{"formula": "AuNbTaHf", "sg": "I4/mmm, No. 139", "xc": "WC", "remark": "doubtful: it includes the strain energy of another functional's geometry", "formation energy [eV atom⁻¹]": -0.19}
{"formula": "ordered Hf₀.₅Zr₀.₅Re₂", "sg": "F-43m, No. 216", "xc": "AM05", "V/N [A^3/atom]": 16.9}
{"formula": "Ge₄SSeTe₂", "sg": "R3m, No. 160", "xc": "r²SCAN", "lowest Γ-point phonon frequency excluding acoustic modes (imaginary reported as negative) [1/cm]": 41.32}
{"formula": "8H-ZnS", "case": "at 12 gigapascals", "xc": "r²SCAN", "remark": "doubtful", "κL (⊥ c, 300 K) [W/m·K]": 26.22, "experiment": "ZnS (wurtzite, P63mc) at ambient pressure: thermal conductivity = 27 W/(m K) (in the basal plane)"}